According to RPBE on r2SCAN geometries, Zn migration by the vacancy mechanism in AuAl2 in Fm-3m (on Al's site, paired with a vacancy of Al, rich limits set by the pure elements or spontaneous vacancies, ignoring other compounds) (remark: the same calculation in r2SCAN missed its lab check; diffusion in real samples may be far faster) has an E<sub>a</sub> for diffusion, equilibrium c<sub>v</sub>, Au-rich of 1.73 eV and an E<sub>a</sub> for diffusion, equilibrium c<sub>v</sub>, Al-rich of 2.35 eV. According to r2SCAN, Fe diffusing by the vacancy mechanism in wolfram in Pm-3n (on the W sublattice, in a pair with one W vacancy) (remark: this method missed its lab check on differences between solutes) has an E<sub>a</sub> for diffusion, equilibrium c<sub>v</sub> of 6.73 eV and a diffusion activation energy at constant vacancy concentration of 2.96 eV. At the optB86b-vdW on r2SCAN geometries level, Li diffusing by the vacancy mechanism in tantalum(III) nitride in P-6m2 (Ta-site species + V_Ta pair, chemical-potential range cut off by elemental precipitation or spontaneous vacancies, stability against other compounds not imposed) (remark: the same calculation in r2SCAN missed its lab check; a structure wasn't relaxed in its final electronic state; diffusion in real samples may be far faster) shows an E<sub>a</sub> for diffusion, equilibrium c<sub>v</sub>, Ta-rich of 5.81 eV and an E<sub>a</sub> for diffusion, equilibrium c<sub>v</sub>, N-rich of 3.14 eV. At the RPBE on r2SCAN geometries level, La diffusing by the vacancy mechanism in Mo<sub>3</sub>Al in Pm-3n (Mo-site species + V_Mo pair, chemical-potential range cut off by elemental precipitation or spontaneous vacancies, stability against other compounds not imposed) (remark: the same calculation in r2SCAN missed its lab check; diffusion in real samples may be far faster) shows an E<sub>a</sub> for diffusion, equilibrium c<sub>v</sub>, Mo-rich of 5.21 eV and an E<sub>a</sub> for diffusion, equilibrium c<sub>v</sub>, Al-rich of 4.90 eV. At the r2SCAN level, W diffusing by the vacancy mechanism in hafnium(IV) carbide in Fm-3m (Hf-site species + V_Hf pair, chemical-potential range cut off by elemental precipitation or spontaneous vacancies, stability against other compounds not imposed) (remark: this method missed its lab check; a lower path may be missing; diffusion in real samples may be far faster) shows an E<sub>a</sub> for diffusion, equilibrium c<sub>v</sub>, Hf-rich of 13.69 eV and an E<sub>a</sub> for diffusion, equilibrium c<sub>v</sub>, C-rich of 12.25 eV. According to r2SCAN, Ag diffusing by the vacancy mechanism in rhodium monosilicide in Pnma (Si sublattice, paired with V_Si, lattice parameters b < a < c, rich limits at the elemental references or the onset of spontaneous vacancy formation, other compounds not considered) (remark: this method missed its lab check; diffusion in real samples may be far faster) has an E<sub>a</sub> for diffusion, equilibrium c<sub>v</sub>, Rh-rich of 1.74 eV and an E<sub>a</sub> for diffusion, equilibrium c<sub>v</sub>, Si-rich of 3.44 eV. At the optB86b-vdW on r2SCAN geometries level, Ca diffusing by the vacancy mechanism in niobium trialuminide in I4/mmm (Al-site species + V_Al pair, chemical-potential range cut off by elemental precipitation or spontaneous vacancies, stability against other compounds not imposed) (remark: the same calculation in r2SCAN missed its lab check; diffusion in real samples may be far faster) shows an E<sub>a</sub> for diffusion, equilibrium c<sub>v</sub>, Nb-rich of 2.91 eV and an E<sub>a</sub> for diffusion, equilibrium c<sub>v</sub>, Al-rich of 3.47 eV. According to PBEsol on r2SCAN geometries, Re diffusing by the vacancy mechanism in dititanium nitride in P4<sub>2</sub>/mnm (Ti-site species + V_Ti pair, chemical-potential range cut off by elemental precipitation or spontaneous vacancies, stability against other compounds not imposed) (remark: the same calculation in r2SCAN missed its lab check; diffusion in real samples may be far faster) has an E<sub>a</sub> for diffusion, equilibrium c<sub>v</sub>, Ti-rich of 7.41 eV and an E<sub>a</sub> for diffusion, equilibrium c<sub>v</sub>, N-rich of 5.20 eV. According to PBEsol on r2SCAN geometries, Be migration by the vacancy mechanism in Ti2AlC in P63/mmc (on Al's site, paired with a vacancy of Al) (remark: the same calculation in r2SCAN missed its lab check; diffusion in real samples may be far faster) has a Q with thermal equilibrium vacancies (relative to bulk Al) of 3.85 eV. According to r2SCAN, Ni diffusing by the vacancy mechanism in columbium carbide in Fm-3m (Nb-site species + V_Nb pair, chemical-potential range cut off by elemental precipitation or spontaneous vacancies, stability against other compounds not imposed) (remark: this method missed its lab check; a lower path may be missing; diffusion in real samples may be far faster) has an E<sub>a</sub> for diffusion, equilibrium c<sub>v</sub>, Nb-rich of 6.67 eV and an E<sub>a</sub> for diffusion, equilibrium c<sub>v</sub>, C-rich of 6.61 eV. At the optB86b-vdW on r2SCAN geometries level, Hf diffusing by the vacancy mechanism in osmium in P6<sub>3</sub>/mmc (on the Os sublattice, in a pair with one Os vacancy) (remark: the same calculation in r2SCAN missed its lab check on differences between solutes) shows an E<sub>a</sub> for diffusion, equilibrium c<sub>v</sub> of 5.98 eV and a diffusion activation energy at constant vacancy concentration of 2.67 eV. At the PBEsol on r2SCAN geometries level, Ni diffusing by the vacancy mechanism in niobium disilicide in P6<sub>2</sub>22 (Nb-site species + V_Nb pair, chemical-potential range cut off by elemental precipitation or spontaneous vacancies, stability against other compounds not imposed) (remark: the same calculation in r2SCAN missed its lab check; an upper bound; diffusion in real samples may be far faster) shows an E<sub>a</sub> for diffusion, equilibrium c<sub>v</sub>, Nb-rich of 8.29 eV and an E<sub>a</sub> for diffusion, equilibrium c<sub>v</sub>, Si-rich of 6.31 eV. According to RPBE on r2SCAN geometries, Be diffusing by the vacancy mechanism in titanium diboride in P6/mmm (Ti-site species + V_Ti pair, chemical-potential range cut off by elemental precipitation or spontaneous vacancies, stability against other compounds not imposed) (remark: the same calculation in r2SCAN missed its lab check; may not be converged with the cell's size; diffusion in real samples may be far faster) has an E<sub>a</sub> for diffusion, equilibrium c<sub>v</sub>, Ti-rich of 9.45 eV and an E<sub>a</sub> for diffusion, equilibrium c<sub>v</sub>, B-rich of 6.34 eV. According to optB86b-vdW on r2SCAN geometries, Fe diffusing by the vacancy mechanism in molybdenum monophosphide in P-6m2 (Mo-site species + V_Mo pair, chemical-potential range cut off by elemental precipitation or spontaneous vacancies, stability against other compounds not imposed) (remark: the same calculation in r2SCAN missed its lab check; diffusion in real samples may be far faster) has an E<sub>a</sub> for diffusion, equilibrium c<sub>v</sub>, Mo-rich of 5.95 eV and an E<sub>a</sub> for diffusion, equilibrium c<sub>v</sub>, P-rich of 4.58 eV. According to r2SCAN, Al migration by the vacancy mechanism in VN in P-6m2 (starting from Al on N's site and a vacancy of N, whose lowest pair has Al moved to V's site, rich limits set by the pure elements or spontaneous vacancies, ignoring other compounds) (remark: this method missed its lab check; a structure wasn't relaxed in its final electronic state; an upper bound; diffusion in real samples may be far faster) has an E<sub>a</sub> for diffusion, equilibrium c<sub>v</sub>, V-rich of 3.25 eV and an E<sub>a</sub> for diffusion, equilibrium c<sub>v</sub>, N-rich of 5.96 eV. According to r2SCAN, Hf migration by the vacancy mechanism in NiAl in Pm-3m (starting from Hf on Ni's site and a vacancy of Ni, whose lowest pair has Hf moved to Al's site, rich limits set by the pure elements or spontaneous vacancies, ignoring other compounds) (remark: this method missed its lab check; an upper bound; diffusion in real samples may be far faster) has an E<sub>a</sub> for diffusion, equilibrium c<sub>v</sub>, Ni-rich of 3.39 eV and an E<sub>a</sub> for diffusion, equilibrium c<sub>v</sub>, Al-rich of 2.34 eV. At the PBEsol on r2SCAN geometries level, Pt diffusing by the vacancy mechanism in trinickel silicide in Pm-3m (Ni-site species + V_Ni pair, chemical-potential range cut off by elemental precipitation or spontaneous vacancies, stability against other compounds not imposed) (remark: the same calculation in r2SCAN missed its lab check; an upper bound; diffusion in real samples may be far faster) shows an E<sub>a</sub> for diffusion, equilibrium c<sub>v</sub>, Ni-rich of 2.76 eV and an E<sub>a</sub> for diffusion, equilibrium c<sub>v</sub>, Si-rich of 2.05 eV. At the optB86b-vdW on r2SCAN geometries level, Y diffusing by the vacancy mechanism in titanium disilicide in Cmcm (replacing titanium, paired with a titanium vacancy, axes a < c < b, rich limits from the pure elements or spontaneous vacancy formation, competing compounds not considered) (remark: the same calculation in r2SCAN missed its lab check; an upper bound; diffusion in real samples may be far faster) shows an E<sub>a</sub> for diffusion, equilibrium c<sub>v</sub>, Ti-rich of 8.14 eV and an E<sub>a</sub> for diffusion, equilibrium c<sub>v</sub>, Si-rich of 6.45 eV. According to r2SCAN, Si migration by the vacancy mechanism in RhAl in Pm-3m (on Al's site, paired with a vacancy of Al, rich limits set by the pure elements or spontaneous vacancies, ignoring other compounds) (remark: this method missed its lab check; diffusion in real samples may be far faster) has an E<sub>a</sub> for diffusion, equilibrium c<sub>v</sub>, Rh-rich of 1.99 eV and an E<sub>a</sub> for diffusion, equilibrium c<sub>v</sub>, Al-rich of 3.78 eV. According to r2SCAN, K diffusing by the vacancy mechanism in rhenium in P6<sub>3</sub>/mmc (on the Re sublattice, in a pair with one Re vacancy) (remark: this method missed its lab check on differences between solutes; may not be converged with the cell's size) has an E<sub>a</sub> for diffusion, equilibrium c<sub>v</sub> of 3.68 eV and a diffusion activation energy at constant vacancy concentration of 0.42 eV. At the optB86b-vdW on r2SCAN geometries level, Os migration by the vacancy mechanism in Ag in Fm-3m (on Ag's site, paired with a vacancy of Ag) (remark: the same calculation in r2SCAN missed its lab check on differences between solutes) shows an E<sub>a</sub> for diffusion, equilibrium c<sub>v</sub> of 2.49 eV and a diffusion activation energy at constant vacancy concentration of 1.55 eV. According to optB86b-vdW on r2SCAN geometries, Na diffusing by the vacancy mechanism in platinum dialuminide in Fm-3m (Al-site species + V_Al pair, chemical-potential range cut off by elemental precipitation or spontaneous vacancies, stability against other compounds not imposed) (remark: the same calculation in r2SCAN missed its lab check; diffusion in real samples may be far faster) has an E<sub>a</sub> for diffusion, equilibrium c<sub>v</sub>, Pt-rich of 1.61 eV and an E<sub>a</sub> for diffusion, equilibrium c<sub>v</sub>, Al-rich of 2.93 eV. According to PBEsol on r2SCAN geometries, Zr diffusing by the vacancy mechanism in scandium trialuminide in Pm-3m (initial Zr substitution on the Al sublattice with an Al vacancy, most stable pair places Zr on a Sc site, chemical-potential bounds set by the pure elements or zero vacancy formation energy, no other compounds considered) (remark: the same calculation in r2SCAN missed its lab check; an upper bound; diffusion in real samples may be far faster) has an E<sub>a</sub> for diffusion, equilibrium c<sub>v</sub>, Al-rich of 2.56 eV and an E<sub>a</sub> for diffusion, equilibrium c<sub>v</sub>, Sc-rich of 1.93 eV. According to optB86b-vdW on r2SCAN geometries, Pd diffusing by the vacancy mechanism in zirconium boride in P6/mmm (Zr-site species + V_Zr pair, chemical-potential range cut off by elemental precipitation or spontaneous vacancies, stability against other compounds not imposed) (remark: the same calculation in r2SCAN missed its lab check; may not be converged with the cell's size; diffusion in real samples may be far faster) has an E<sub>a</sub> for diffusion, equilibrium c<sub>v</sub>, Zr-rich of 9.58 eV and an E<sub>a</sub> for diffusion, equilibrium c<sub>v</sub>, B-rich of 6.42 eV.